gas-phase dissociative ionization e⁻ + BMe2(Me-amd) → BMe2 + Me-amd⁺ (rearranged) + 2 e⁻, Me-amd: N,N'-dimethylacetamidinato by r2SCAN-D4//ωB97X-D3(BJ) (remark: not checked against measurements) => thermochemical threshold energy at 0 K 13.02 eV
3R-MoS2, gold interstitial by DD-RSH-CAM => distance from the Au atom to its nearest neighbour, S (charge +1) 2.18 Å, distance from the Au atom to its nearest neighbour, S (charge 0) 2.46 Å
amorphous In-Ga-Zn oxide (In:Ga:Zn = 1:3:6), O atom (bonded to 1 In, 1 Ga and 2 Zn at 1.92 to 2.25 Å), defect-free, quenched sample 6 by HSE06 on r2SCAN geometries (remark: such values missed their lab check; a learned potential made the glass; the sign means little, as η is near 1) => quadrupole coupling C_Q of ¹⁷O -2.54 MHz
cubic Mo (space group Im-3m), pair of boron and hydrogen interstitials, 108-site supercell, B–H distance 1.91 Å, 3 shared host neighbors, B coordinated by 6 Mo and H by 4 Mo by r2SCAN => change in the relaxation volume on pairing -0.3 Å³, largest displacement of a host atom 0.43 Å, Bader charge of B -0.93 e, shortest B-Mo distance 1.99 Å, Bader charge of H -0.45 e, shortest H-Mo distance 1.80 Å
O vacancy with added F near the Al2O3/In-terminated InAs(001) interface, 0.4 Å into the amorphous Al2O3 from interface 1, the upper cation-terminated (001) face of InAs against Al2O3 by HISS (remark: one site in one model; includes a wider rearrangement of the stack; a lower structure may be missing; not checked against measurements) => binding energy (positive if bound) relative to a free F atom (Fermi level at the VBM of InAs) 5.39 eV, binding energy (positive if bound) relative to a free F atom (Fermi level at mid-gap of InAs) 5.66 eV, binding energy (positive if bound) relative to a free F atom (Fermi level at the CBM of InAs) 5.94 eV
the gas-phase reaction GaMe2(CF3) → GaMe(CF3) + Me by a collision-limit estimate on ωB97M(2)//PBE0-D3(BJ) (remark: not checked against measurements) => log10 of an upper bound on the high-pressure rate constant in s⁻¹ (200 °C) -18.0, log10 of an upper bound on the high-pressure rate constant in s⁻¹ (300 °C) -11.7, log10 of an upper bound on the high-pressure rate constant in s⁻¹ (400 °C) -7.2
gaseous Pt(OH)(Me-amd)⁺, doublet, cation of: (N,N'-dimethylacetamidinato)(hydroxo)platinum by ωB97X-D3(BJ) => Hirshfeld charge on the Pt atom 0.48 e, Hirshfeld charge on the hydroxo ligand -0.16 e, Hirshfeld charge on the N,N'-dimethylacetamidinato ligand 0.68 e, Hirshfeld spin population on the Pt atom 0.27, Hirshfeld spin population on the hydroxo ligand -0.01, Hirshfeld spin population on the N,N'-dimethylacetamidinato ligand 0.74
hexagonal MoP (space group P-6m2), unsupported (11-20) film with a thickness of 1.13 nm, made, 7 atomic planes, ordered array of 5.6 Cl adatoms per nm² on the upper surface, at 300 K, current flow in the [1-100] direction by PBEsol on rescaled r2SCAN geometries (remark: not checked against measurements; functionals differ widely on its moments; the adsorbed atoms are so close that they probably repel and overlap) => ballistic conductance per width 4.74 G₀/nm, ballistic conductance per cross-sectional area 0.326 ×10¹⁵ S/m², ratio to the bulk's ballistic conductance per area 0.527, ratio to the bulk's conductivity (at the same constant relaxation time) 0.178, share of the ballistic conductance in the better-conducting spin channel 50 %
polar o-Hf0.5Zr0.5O2 with 6.25% of the cations replaced by Ca and 3.12% of the O sites left vacant as compensation, ε = 0% (biaxial), (111) film, Hf15Zr15Ca2O62 SQS supercell, uniform P reversal, spacer and polar layers trading places by r2SCAN+rVV10 => volume per cation site (at the transition state) 33.78 Å³, calculated band gap (at the transition state) 4.17 eV
(0001) face of ruthenium with 25% of its hcp hollows filled by oxygen in a 2×2 superstructure, Si atom (in a molecule with no bond to the surface; bonded to O and 3 C) of intact adsorbed SiMe3(OEt), coverage = 0.99/nm2 by r2SCAN ΔSCF on r2SCAN+rVV10 geometries (remark: not checked against measurements; the hole is probably overscreened in this small cell) => core-level Si 2p3/2 binding-energy shift (relative to Si bonded to O and 3 C in gaseous SiMe3(OEt), after adding the adsorbate-free surface's work function) -0.13 eV, final-state (screening) part of the Si 2p3/2 shift (relative to Si bonded to O and 3 C in gaseous SiMe3(OEt), after adding the adsorbate-free surface's work function) -1.57 eV
zinc-blende SiGe, pair made of a carbon substitutional on silicon and the hydrogen interstitial, an ordered alloy, charge 0, C3v symmetry, local vibrational mode: the 3rd highest of 4, 2-fold degenerate by RPBE at r2SCAN's lattice => harmonic wavenumber (64-site cell, one k-point) 558 cm-1
tetragonal P42/nmc HfO2 with La substituting 3.12% of the cation sites and H substituting 1.56% of the anion sites, zero external stress, random alloy modelled by one Hf31LaO63H SQS by r2SCAN+rVV10 (remark: not checked against measurements) => calculated band gap (counting any defect levels) 4.97 eV
initially bare rutile GeO2(110), after adsorbing 3.7 HF per nm², reaction HF(g) → HF(surface, split or whole), 1.07 nm² cell by RPA@PBEsol//r2SCAN+rVV10 (remark: not checked against measurements; sensitive to the slab's thickness) => mean reaction energy (from zero up to this coverage) -1.55 eV
short-circuited TiB2(0001)/Ga0.67Sc0.33N(0001)/TiB2(0001) capacitor with a wurtzite film and Ti-terminated electrodes, 8 cation planes thick, ordered alloy with zigzag chains of the rarer cation, AlB2-type TiB2 strained to fit the film, single domain by RPBE on r2SCAN+rVV10 geometries (remark: the same calculation in r2SCAN+rVV10 missed its lab check; the electrode is strained by up to 5.3%; an interface reacted; rough, as the potential in the film isn't linear; includes any change in the interface's bonding) => change in the electron barrier on polarization switching (pointing away from the electrode minus toward it) -0.34 eV
clean Si(001)-(2×1) apart from the reaction site, reaction SnH2* → Sn* + H2(g) (elimination from an adsorbed fragment; the group's H leaves with one of its own H atoms) bridging the two atoms of one dimer (Si and Si), 2.36 nm² surface cell by RPBE//r2SCAN+rVV10 (remark: not checked against measurements) => reaction energy (to the separated products) -0.17 eV
O-site vacancy in amorphous quaternary Ga–Sn–Zn–O, Ga:Sn:Zn = 1:2:4, site-averaged by DD-PBE0 (remark: a learned potential made the glass; not checked against measurements; in r2SCAN it would probably ionise first at most sites; a larger cell would probably lower r2SCAN's barrier at most sites) => lowest single-hop barrier (charge 0, the vacancy moves) 1.54 eV
an N vacancy with added F near the interface of Si3N4 on the polar faces of Al0.25Ga0.75N, 1.2 Å into the amorphous Si3N4 from interface 1, the metal face, (0001), of Al0.25Ga0.75N against Si3N4 by HSE06 (remark: one site in one model; this method missed its lab check) => isotropic Si-29 hyperfine coupling of the atom with the most spin (charge state +1) -613.9 MHz
(111) face of bare aluminum, ordered monolayer of the amine C10H6F17N (R-NH2 → RNH2*, R = 1H,1H,2H,2H-perfluorodecyl), 2.42 × 10¹⁴ molecules/cm², 1 per cell by optB88-vdW on rev-vdW-DF2 geometries (remark: not checked against measurements; noisy by about 0.05 eV) => work function of the uncoated surface 4.21 eV
cubic Mg3CdTe4 (space group P-43m), carbon substitutional on cadmium, chemically ordered alloy by HSE06 (remark: a further charge may be stable) => highest stable charge 2 e, lowest stable charge -2 e
clean TiN(100), C atom (bonded to H, 2 C and Ru; one of 4 alike) of intact adsorbed tricarbonyl(1,3-cyclohexadiene)ruthenium, coverage = 0.86/nm2 by r2SCAN ΔSCF on r2SCAN+rVV10 geometries (remark: not checked against measurements; the hole is probably overscreened in this small cell; a charge-transfer final state, so the main line may lie higher) => core-level C 1s binding-energy shift (relative to C bonded to H, 2 C and Ru in gaseous Ru(chd)(CO)3, a mean over 4 such atoms, after adding the adsorbate-free surface's work function) -3.09 eV, final-state (screening) part of the C 1s shift (relative to C bonded to H, 2 C and Ru in gaseous Ru(chd)(CO)3, a mean over 4 such atoms, after adding the adsorbate-free surface's work function) -2.11 eV
sapphire (Al2O3), palladium hopping between interstitial positions, path: the lowest for long-range travel, charge +2 by r2SCAN (remark: a change of spin could lower the barrier; not checked against measurements) => migration barrier 3.00 eV, migration volume (positive if pressure raises the barrier) 4.3 Å³
β-Si3N4 (space group P63/m), Hf on Si's site next to interstitial O, charge -1, spin 1/2, about C1 symmetry, nucleus: N with 2 Si at 1.70 to 1.78 Å and 1 Hf at 2.08 Å, 2.06 Å from the atom with the most spin by r2SCAN on HSE06 geometries (remark: this charge is never the stable one) => quadrupole coupling eQVzz/h of ¹⁴N 1.88 MHz, net spin on the atom (in its Voronoi cell) 0.471 electrons
amorphous multicomponent oxide with In, Ga and Zn cations in a mole ratio of 2:3:1, O atom (bonded to 3 In and 1 Zn; 3.81 Å from the defect) at an O vacancy holding one H (charge +1; as H on metal; the missing O was bonded to 3 In and 1 Ga; nearest metals In at 2.3 Å, In at 2.4 Å, Ga at 2.4 Å, In at 2.5 Å and Ga at 2.8 Å) by LAK on r2SCAN geometries (remark: such values missed their lab check; a learned potential made the glass) => quadrupole coupling C_Q of ¹⁷O 2.33 MHz
4H-SiC, pair made of a magnesium substitutional on silicon and a vanadium substitutional on silicon, 4H polytype, charge -2, spin 1/2, on the quasi-cubic site of Si and the quasi-cubic site of Si, about C1 symmetry, nucleus: C with 2 Si at 1.81 to 1.82 Å, 1 V at 1.85 Å and 1 Mg at 2.11 Å, 1.85 Å from the atom with the most spin by HSE06 => principal ¹³C hyperfine value (smallest in size) -22.4 MHz, principal ¹³C hyperfine value (middle in size) -22.5 MHz, principal ¹³C hyperfine value (largest in size) -36.1 MHz, core-polarization part of the isotropic ¹³C hyperfine coupling 8.01 MHz